DFT results

formula & system & theory & result \\
\hline
gaseous Co(CO)2(NO)(PMe3)⁺ & doublet, cation of: dicarbonyl(nitrosyl)(trimethylphosphine)cobalt & ωB97X-D3(BJ) & q$_{Hirshfeld}$(Co) 0.10 e; Hirshfeld partial charge on each coordinated CO 0.15 e; Hirshfeld population charge on the nitrosyl ligand 0.12 e; Hirshfeld charge on the trimethylphosphine ligand 0.48 e; Hirshfeld ρ$_s$(Co) 1.53; Hirshfeld spin population on each CO ligand 0.04 \\
gaseous CoCp(C2Me2)⁻ & doublet, anion of: (2-butyne)(cyclopentadienyl)cobalt & ωB97X-D3(BJ) & q$_{Hirshfeld}$(Co) 0.00 e; Hirshfeld partial charge on the cyclopentadienyl (Cp) ligand -0.49 e; Hirshfeld charge on the 2-butyne ligand -0.51 e; Hirshfeld ρ$_s$(Co) 1.01; total Hirshfeld spin population of the C5H5 fragment 0.04; Hirshfeld spin population on the 2-butyne ligand -0.05 \\